Calculated properties

GaN(0001), with H on three in four of the top Ga atoms, recoil ejection of H from the surface, PKA: outermost H with 1 H–Ga bond to the surface, direction: outward normal, cell: 1.05 nm², temperature: 0 K | r2SCAN meta-GGA | length of its H-Ga bond to the surface (before the kick) 1.55 Å | Bader charge of the kicked H (before the kick) -0.36 e | mean Bader charge of the Ga bonded to it (before the kick) 1.43 e